| Crystal | Symmetry | System | Method | Longest Ti bond length in the first coordination shell [angstrom] | Average transverse strain [%] |
|---|---|---|---|---|---|
| TiFeO4 | C222 | +1.5% uniaxial strain along [110] | DFT-PBEsol | 1.981 | -0.574 |